Computed values

compound & symmetry & case & theory & result \\
\hline
CaCdPH & R-3m, #166 & in the CaZnPH lattice & MACE-MPA-0+D3(BJ) (machine-learned potential) & GH 43.34 GPa; polycrystalline Young's modulus (Hill) 110.9 GPa; single-crystal elastic constant C11 163.9 GPa; single-crystal elastic constant C12 78.72 GPa; single-crystal elastic constant C13 57.20 GPa; single-crystal elastic constant C33 88.53 GPa \\
PdPtB & P2/m & +0.75% biaxial strain in the (001) plane & r²SCAN & electronic DOS in a window of about ±0.2 eV centered on the Fermi energy 0.254 states/eV per atom; strain energy per atom 0.875 meV per atom; mean biaxial stress (tension positive) 1.330 GPa \\
In6AlP5Sb2 & R3m, #160 & -2.4% equibiaxial strain in (0001) & MACE-MPA-0+D3(BJ) (machine-learned potential) & atomic volume 26.5 Å^3/atom \\
ScGeBiTe4 & - & sheet, in-plane strain: +1%, biaxial & HSEsol & calculated band-gap energy 1.19 eV \\